DFT results

PET-OMat-S (machine-learned potential) gives IrNiCo₁₀ (#156) (remark: without LO-TO splitting) a top optical phonon of 287 cm-1.